compound  case  method  remark  transition-state energy of a proton's move on adsorption (relative to the separated reactants) [eV]
AlN(0001) with a mixed 3:1 NH2:NH3 termination, one group on every top Al atom  reaction N-H* + MoCl5 → N-MoCl4* + HCl, simulation cell cross-section 1.00 nm²  HSE06-D3(BJ)//r2SCAN+rVV10  r2SCAN+rVV10 missed its lab check on barriers; a lower path may exist; a proton moves first, over the path's highest saddle; the polar slab has an unscreened field  -0.24
amorphous HfO2 with 6.7 OH per nm²  reaction TiCl4 → TiCl3* + Cl*, 1.19 nm² cell  r2SCAN+rVV10  this method missed its lab check on barriers; a lower path may exist; a proton moves first, over the path's highest saddle; one patch of a glass that a learned potential made  -1.40